Si0.5Ge0.5(100)-(2×1), with one H on each dimer atom, reaction MoOCl4 → MoOCl3* + Cl* (opening one of the surface's Si-Ge bonds), 1.22 nm² cell, gas at 10 Pa | transition-state theory on r2SCAN+rVV10 (remark: this method missed its lab check on sticking probabilities; a lower path may exist; a spin crossing wasn't calculated; a structure isn't fully relaxed; an electron probably moves on adsorption; its electronic state is in doubt; one random arrangement of the alloy; other bonds change too; with estimated vibrations) | log10 of the frequency factor for reaction of the adsorbed molecule in s⁻¹ at 250 °C: 12.2 | log10 of the first-order rate constant for reaction of the adsorbed species, in s⁻¹, at 250 °C: 3.4